Compound & Symmetry & Method & Result \\
\hline
KRb3Al4As4O2 & P1 & HSE & mean distance from K to its 12 nearest neighbours 3.484 Å \\
Cs2RbKCd4P4 & C2/m & HSE & mean distance from K to its 12 nearest neighbours 3.648 Å; mean distance from Rb to its 12 nearest neighbours 3.658 Å \\
KNa3Cu4S4 (potassium sodium copper sulfide) & C2/m & HSE & mean distance from K to its 12 nearest neighbours 3.216 Å; mean distance from Na to its 12 nearest neighbours 3.093 Å \\